First-principles data

DD-PBE0 on HSE06 geometries predicts that a complex of a substitutional Ge atom and a substitutional S atom in diamond (C) (charge -1, spin 1/2, about Cs symmetry, nucleus: C with 3 C at 1.50 Å and 1 S at 1.97 Å, with the most spin) has a ¹³C isotropic hyperfine parameter a_iso of 192 MHz, an axial component b of the carbon-13 hyperfine tensor (A∥ = a + 2b) of 36.3 MHz and a Voronoi spin population of the atom of 0.312 electrons. DD-PBE0 on HSE06 geometries predicts that a complex of Mg at the Si position and Sc at the Si position in 4H-SiC (4H polytype, charge 0, spin 3/2, on the hexagonal site of Si and the quasi-cubic site of Si, about Cs symmetry, nucleus: C with 3 Si at 1.88 to 1.89 Å and 1 Mg at 2.12 Å, 3.55 Å from the atom with the most spin) (remark: the ground state is unsure) has a ¹³C isotropic hyperfine parameter a_iso of 12.0 MHz, an axial component b of the carbon-13 hyperfine tensor (A∥ = a + 2b) of 13.9 MHz and a Voronoi spin population of the atom of 0.451 electrons.